cubic GaSb in #216, lattice Ga atom given an initial recoil energy, 4 Sb nearest neighbours, 144-atom supercell at 0 K, initial velocity ~3° from [100] and 53° from the vector to one of those neighbours, aimed to miss the Sb atom 4.7 Å ahead by 2.0 Å; r2SCAN molecular dynamics; largest single-atom E_kin excluding the struck atom, following a recoil of 6.91 eV: 1.0 eV; largest single-atom E_kin excluding the struck atom, following a recoil of 8.29 eV: 0.9 eV; largest single-atom E_kin excluding the struck atom, following a recoil of 9.95 eV: 1.0 eV; largest single-atom E_kin excluding the struck atom, following a recoil of 11.9 eV: 0.9 eV; largest single-atom E_kin excluding the struck atom, following a recoil of 13.1 eV: 1.6 eV; largest single-atom E_kin excluding the struck atom, following a recoil of 14.3 eV: 2.4 eV
cubic InP in #216, lattice P atom given an initial recoil energy, 4 In nearest neighbours, 144-atom supercell at 0 K, initial velocity ~3° from [100] and 52° from the vector to one of those neighbours, aimed to miss the In atom 4.5 Å ahead by 1.9 Å; r2SCAN molecular dynamics; largest single-atom E_kin excluding the struck atom, following a recoil of 6.91 eV: 0.8 eV; largest single-atom E_kin excluding the struck atom, following a recoil of 8.29 eV: 1.0 eV; largest single-atom E_kin excluding the struck atom, following a recoil of 9.95 eV: 1.5 eV; largest single-atom E_kin excluding the struck atom, following a recoil of 10.9 eV: 0.7 eV; largest single-atom E_kin excluding the struck atom, following a recoil of 11.9 eV: 0.7 eV
AlSb in F-43m, recoiling Sb atom, bonded to 4 Al, 144-atom cell at 0 K, kicked along [-0.2 -1 -0.57], 29° from pointing at a bonded neighbour, on a line that passes 1.3 Å from the Al atom 2.3 Å ahead; r2SCAN molecular dynamics; largest single-atom E_kin excluding the struck atom, following a recoil of 17.2 eV: 4.1 eV
hexagonal SiC in #186, lattice C atom given an initial recoil energy, 4H, one of the inequivalent sites, 4 bonds to Si, 192-atom cell, T = 0 K, recoil ~3° off [0001], 68° off the vector to a bonded neighbor, impact parameter b = 0.2 Å for Si lying 3.1 Å ahead; r2SCAN molecular dynamics; largest single-atom E_kin excluding the struck atom, following a recoil of 11.9 eV: 1.3 eV; largest single-atom E_kin excluding the struck atom, following a recoil of 14.3 eV: 1.7 eV; largest single-atom E_kin excluding the struck atom, following a recoil of 17.2 eV: 2.3 eV; largest single-atom E_kin excluding the struck atom, following a recoil of 20.6 eV: 4.3 eV; largest single-atom E_kin excluding the struck atom, following a recoil of 24.8 eV: 6.9 eV; largest single-atom E_kin excluding the struck atom, following a recoil of 29.7 eV: 10.1 eV
Sb2Te3, lattice Sb atom given an initial recoil energy, Bi2Te3-type, 6 Te nearest neighbours, 140 atoms, 0 K, lattice fixed at r2SCAN+rVV10, PKA launched about 3° off [10-10], 42° away from a bonded neighbour, passing 2.1 Å from the Te atom lying 2.4 Å ahead; r2SCAN molecular dynamics; largest single-atom E_kin excluding the struck atom, following a recoil of 6.91 eV: 1.2 eV; largest single-atom E_kin excluding the struck atom, following a recoil of 8.29 eV: 1.4 eV; largest single-atom E_kin excluding the struck atom, following a recoil of 9.09 eV: 1.4 eV; largest single-atom E_kin excluding the struck atom, following a recoil of 9.95 eV: 1.7 eV
GaInAs2, lattice As atom given an initial recoil energy, zinc blende, CuAu-type order, NN shell 2 Ga + 2 In, N = 144 atoms, 0 K, recoil at ~3° to [1-1-1] and 66° to the nearest bond, impact parameter 2.3 Å w.r.t. the As atom 3.7 Å ahead; r2SCAN molecular dynamics; largest single-atom E_kin excluding the struck atom, following a recoil of 6.91 eV: 0.4 eV; largest single-atom E_kin excluding the struck atom, following a recoil of 8.29 eV: 0.6 eV; largest single-atom E_kin excluding the struck atom, following a recoil of 9.95 eV: 0.8 eV; largest single-atom E_kin excluding the struck atom, following a recoil of 10.9 eV: 0.4 eV; largest single-atom E_kin excluding the struck atom, following a recoil of 11.9 eV: 0.5 eV
AlAs in F-43m, recoiling As atom, bonded to 4 Al, 144-atom cell at 0 K, kicked about 3° off [111], 68° from pointing at a bonded neighbour, on a line that passes 2.1 Å from the Al atom 4.2 Å ahead; r2SCAN molecular dynamics; largest single-atom E_kin excluding the struck atom, following a recoil of 6.91 eV: 2.2 eV; largest single-atom E_kin excluding the struck atom, following a recoil of 8.29 eV: 2.0 eV; largest single-atom E_kin excluding the struck atom, following a recoil of 9.95 eV: 1.9 eV; largest single-atom E_kin excluding the struck atom, following a recoil of 11.9 eV: 2.2 eV; largest single-atom E_kin excluding the struck atom, following a recoil of 13.1 eV: 1.9 eV; largest single-atom E_kin excluding the struck atom, following a recoil of 14.3 eV: 0.9 eV